{"formula": "B19 IrW", "xc": "DFT-r2SCAN", "crystallographic density Dx [g/cc]": 20.99, "energy above the lowest-energy combination of other phases [meV per atom]": -26, "energy of cohesion [eV/atom]": 7.85, "density of states at the Fermi level [per eV per atom]": 0.59}
{"formula": "orthorhombic ClH2HgN", "sg": "Pmma, No. 51", "xc": "rev-vdW-DF2", "crystallographic density Dx [g/cc]": 5.50, "measured": "ClH2HgN (phase not stated): density = 5.38 g/cm³ (298 K)"}
{"formula": "FeGeO3", "sg": "Pmma", "xc": "r2SCAN+U", "crystallographic density Dx [g/cc]": 4.85, "energy above the lowest-energy combination of other phases [meV per atom]": 86}
{"formula": "NiRuAl2", "sg": "P4/mmm", "xc": "DFT-r2SCAN", "crystallographic density Dx [g/cc]": 7.10, "energy above the lowest-energy combination of other phases [meV per atom]": -23, "energy of cohesion [eV/atom]": 5.31, "density of states at the Fermi level [per eV per atom]": 0.19}